Q: What does r2SCAN-D4//ωB97X-D3(BJ) give for gaseous GeH(OH)3 (name: trihydroxygermane) (remark: not checked against measurements; the ion is at best metastable)?
A: The electron affinity (adiabatic) is -0.13 eV and the vertical photodetachment energy of the anion is 1.57 eV.

Task: estimate the HSE06 on r2SCAN geometries result for an In atom (bonded to 6 O; to 5 O without the defect; 3.74 Å from the defect) at an O vacancy (charge +2; the missing O was bonded to 4 In; nearest metals In at 2.1 Å, In at 2.3 Å, In at 2.7 Å, In at 2.9 Å and In at 3.2 Å) in amorphous multicomponent oxide with In, Ga and Zn cations in a mole ratio of 10:1:1 (remark: such values missed their lab check, which had only other elements; a learned potential made the glass).
Answer: ¹¹⁵In nuclear quadrupole coupling constant (C_Q) -334 MHz

Q: What does HSE give for a vacancy of O in wurtzite ZnO (space group P63mc) (charge +1, spin 1/2, about C3v symmetry, nucleus: Zn with 3 O at 1.92 Å, 3.41 Å from the atom with the most spin) (remark: this charge is never the stable one; the isotropic part lacks core polarization)?
A: The smallest-magnitude principal value of the ⁶⁷Zn hyperfine tensor is 34.5 MHz, the intermediate-magnitude principal value of the ⁶⁷Zn hyperfine tensor is 34.5 MHz and the zinc-67 hyperfine interaction along the principal axis of strongest coupling is 48.6 MHz.

Task: estimate the PBE0-D3(BJ)//ωB97X-D3(BJ) result for the gas-phase abstraction Ir(EtCp)(cod) + CH3 → Ir(cyclo[C(CH2CH2)CHCHCHCH])(cod) + CH4 (cod: 1,5-cyclooctadiene) (remark: the same calculation in ωB97M-V missed its lab check on transition metals' reaction enthalpies).
Answer: enthalpy of reaction at 298 K -17.4 kJ mol⁻¹

Task: estimate the GGA-PBEsol result for a random distribution of Nb on the Si sublattice of niobium disilicide (NbSi$_{2}$) (space group P6$_{2}$22) (Si-site fraction 5%, overall site fraction 3.2/100).
Answer: volumetric mass density 5.85 g/cm3 and (V − V$_{perfect}$)/V$_{perfect}$ at equal number of lattice sites (uncertainty ≥ 0.5 pp) 1.7 %

Task: estimate the HSE06 on r2SCAN+rVV10 geometries result for tetragonal (P42/nmc) HfO2 with Nb on 3.12% of the cation sites and N on 1.56% of the anion sites (stress-free, one quasi-random Hf31NbO63N cell) (remark: not checked against measurements).
Answer: shift of the highest occupied level from its position in the polar Pca2_1 phase, using anion alignment -0.07 eV and conduction band edge relative to that of the polar Pca21 phase, with levels aligned at the anions 0.20 eV

Task: estimate the r2SCAN+rVV10 result for Cr(CO)$_{6}$ adsorbed on the hydroxylated monoclinic HfO$_{2}$ ($\bar{1}$11) surface (2.3 terminal OH/nm² and 2.3 bridging OH/nm²) (0.76 intact molecules per nm²) (remark: a bond of the surface opens).
Answer: adsorbate charge state from Bader charge analysis (net charge, electron gain negative) -0.30 e and vacuum level shift ΔE$_{vac}$ due to adsorption 0.40 eV

Q: What does ωB97M-V//r2SCAN+rVV10 give for acetic acid adsorbed on Si(100)-(2×1), with one F on each dimer atom (0.85 intact molecules per nm²) (remark: not checked against measurements; at best metastable, as a reacted form is lower in r2SCAN+rVV10)?
A: The adsorption energy E$_{ads}$ (negative = exothermic) is -0.82 eV.

Q: What does r²SCAN give for an O atom (bonded to 2 Ga; to 2 Ga and 1 Zn without the defect; 2.98 Å from the defect) at interstitial H (charge -1; as a hydroxyl; nearest metals Zn at 2.6 Å, Ga at 2.7 Å, In at 2.7 Å, Zn at 2.8 Å and Ga at 2.8 Å) in amorphous InGaZnO$_{4}$ (remark: not checked against measurements; a learned potential made the glass; metals trap two of the electrons, and in HSE06 such forms are almost never as stable as charge +1; without the cell's charged background, about 0.2 eV higher per unit of positive charge; with the core hole its sign may differ)?
A: The initial-state chemical shift of the O 1s binding energy from its mean in the defect-free film is -0.63 eV and the initial-state ΔBE(O 1s) vs. the same atom without the defect is -0.65 eV.

Q: What does TASK give for H_i point defect near the interface of a-HfO$_{2}$ on a-SiO$_{2}$ (host a-HfO$_{2}$, depth from interface 2: 5.5 Å, bonded neighbors: 1 O at q = +2, 3 Hf at q = -1) (remark: one site in one model; a metastable level in HSE06; the glass itself may hold the carrier; the H stays a proton, with its electrons on the stack's own atoms; the same calculation in HSE06 missed its lab check)?
A: The E(+1/0) − E$_{V}$, with E$_{V}$ of amorphous HfO$_{2}$ is 5.00 eV.

Task: estimate the r2SCAN+rVV10 result for wz-AlN:Zn,Ti with 16.7% Zn and 16.7% Ti as percentages of all cation sites ((0001) film, -1% epitaxial strain, one Al$_{32}$Zn$_{8}$Ti$_{8}$N$_{48}$ SQS supercell) (remark: the same calculation in HSE06 missed its lab check).
Answer: calculated bandgap (counting any defect levels) 1.51 eV

Q: What does r2SCAN+rVV10//rev-vdW-DF2 give for the reaction Al(N(CH3)2)(CH3)* → Al(N(CH3)2)* + CH3* on W(110) (remark: this method puts whole depositions too far uphill)?
A: The surface reaction energy ΔE, each adsorbate in its own cell is -0.28 eV.

Task: estimate the transition-state theory on r2SCAN+rVV10 result for the reaction O-H* + Hf(NMe2)4 → O-Hf(NMe2)3* + HNMe2 (Hf(NMe2)4 = tetrakis(dimethylamido)hafnium) at a full inhibitor layer of butanal (bound by butanal + H* → C4H9O*; 3.0 per nm²), less one molecule per cell, on hydroxylated m-ZrO$_{2}$($\bar{1}$11) slab carrying 4.5 bridging OH per nm² (10 Pa gas pressure, 1.33 nm² cell) (remark: not checked against measurements; an unconfirmed saddle; the separated products may be too high; with estimated vibrations).
Answer: lg(r$_{net}$ / s⁻¹) per site, competing pathways excluded, T = 150 °C 4.1, lg(r$_{net}$ / s⁻¹) per site, competing pathways excluded, T = 250 °C 4.1 and lg(r$_{net}$ / s⁻¹) per site, competing pathways excluded, T = 350 °C 3.9

Task: estimate the r²SCAN result for Sn on Ga's site with added H near the interface of amorphous Al2O3 on amorphous InGa3Zn2O8 (6.3 Å into the amorphous InGa3Zn2O8 from interface 1) (remark: one site in one model; a metastable level in HSE06; the glass itself may hold the carrier; the same calculation in HSE06 missed its lab check).
Answer: E(+1/0) − E$_{V}$, with E$_{V}$ of amorphous InGa$_{3}$Zn$_{2}$O$_{8}$ 1.37 eV

Task: estimate the PBE0-D3(BJ)//ωB97X-D3(BJ) result for the gas-phase dissociative ionization e⁻ + Sc(MeCp)3 → Sc(MeCp)2 + MeCp⁺ + 2 e⁻ (remark: not checked against measurements; a ground state's spin is unsure).
Answer: thermochemical reaction threshold ΔE(0 K) 10.79 eV

Task: estimate the optB86b-vdW result for the MoSSe/MoSe$_{2}$ bilayer (AbA BaB stacking, top layer ordered S-Mo-Se from the interface outward) (registry given bottom first, anions in caps, strained to a shared lattice constant a) (remark: not checked against measurements).
Answer: calculated bandgap 0.85 eV